Simulation summary

Al2Ge2O8Sr [#147] by rigid-ion Morse (force field) → cell volume per atom 14.4 Å³ per atom
BaCoCuIr [#8] by HISS (remark: doubtful) → cell volume per atom 22.5 Å³ per atom
Cu2S3Si [#36], [100] axis strained uniaxially by +2% by r²SCAN+rVV10 → cell volume per atom 17.4 Å³ per atom
AcGaF6 [R-3m], at 8 GPa by HSE06 → cell volume per atom 12.1 Å³ per atom